DFT results

With HSEsol, we obtain for orthorhombic tungstia in Pbcn, orthorhombic (-1% equibiaxial strain in (001)) (remark: doubtful) a hole conductivity effective mass (directional harmonic mean) of 1.665 m₀.

Calculations on LiSeAsO in Cm with LDA yield a hole conductivity effective mass (directional harmonic mean) of 0.159 m₀.

Calculations on NaKMg2BiSb in Aem2 with GGA-PBEsol (remark: doubtful) yield a hole conductivity effective mass (directional harmonic mean) of 0.183 m₀.

With LDA, we obtain for Tl3ClBr2 in P-3m1 (remark: doubtful) a hole conductivity effective mass (directional harmonic mean) of 0.321 m₀.

With GGA-PBEsol, we obtain for rhombohedral ordered In$_{0.6}$Al$_{0.4}$P$_{0.6}$As$_{0.4}$ in R3m, rhombohedral (-1.2% equibiaxial strain in (0001)) a hole conductivity effective mass (directional harmonic mean) of 0.173 m₀, a total energy per atom referenced to zero strain of 3.248 meV/atom and a mean in-plane normal stress in the tension-positive convention of -1.784 GPa.

Calculations on trigonal BaAgAlF$_6$ in P312, trigonal (P = 3 GPa) with AM05 (remark: doubtful) yield a hole conductivity effective mass (directional harmonic mean) of 6.957 m₀.

Calculations on tetragonal ordered Rb$_{0.5}$K$_{0.5}$CuC$_2$ in P$\bar{4}$m2, tetragonal (P = 6 GPa) with GGA-PBEsol yield a hole conductivity effective mass (directional harmonic mean) of 2.444 m₀.

Calculations on cubic AgBC$_4$As$_4$ in P$\bar{4}$3m, cubic with r2SCAN+D4 yield a hole conductivity effective mass (directional harmonic mean) of 2.088 m₀ and a median of the energy distribution of optical transitions of 4.061 eV.

Calculations on tetragonal Lu$_2$SnTe in I$\bar{4}$2d, tetragonal with r²SCAN yield a hole conductivity effective mass (directional harmonic mean) of 0.541 m₀.

With GGA-PBEsol, we obtain for monoclinic Ca$_2$NbN$_3$ in C2/c, monoclinic a hole conductivity effective mass (directional harmonic mean) of 1.988 m₀.

Calculations on rutile SnO2 in P42/mnm (-2.25% biaxial strain in the (100) plane) with GLLB-SC yield a hole conductivity effective mass (directional harmonic mean) of 1.760 m₀.

Calculations on monoclinic C$_7$H$_3$IN$_4$ in P2$_1$, monoclinic (P = 1.5 GPa) with BEEF-vdW yield a hole conductivity effective mass (directional harmonic mean) of 1.790 m₀.

With r2SCAN+D3(BJ), we obtain for monoclinic LiCdCl$_3$ in C2/m, monoclinic (remark: doubtful) a hole conductivity effective mass (directional harmonic mean) of 1.613 m₀.

Calculations on tetragonal RbKHfCl$_6$ in I$\bar{4}$, tetragonal with HLE16 (remark: doubtful) yield a hole conductivity effective mass (directional harmonic mean) of 5.272 m₀.

With mBJ, we obtain for orthorhombic Cd$_2$ZnSSe$_2$ in Cmc2$_1$, orthorhombic (+2.4% uniaxial strain parallel to [100]) a hole conductivity effective mass (directional harmonic mean) of 0.582 m₀.

Calculations on orthorhombic sodium hydroselenide in Ama2, orthorhombic with optB88-vdW (remark: doubtful) yield a hole conductivity effective mass (directional harmonic mean) of 0.991 m₀.